Task: estimate the DD-r2SCAN result for a titanium substitutional on hafnium (TiHf) in monoclinic hafnium oxide (overall spin moment 1 μB when the defect charge is +1, 0 μB when it is 0) (remark: the host itself traps this carrier about as well).
Answer: (0/+1) CTL above the VBM 0.81 eV and (0/+1) CTL below the CBM 5.77 eV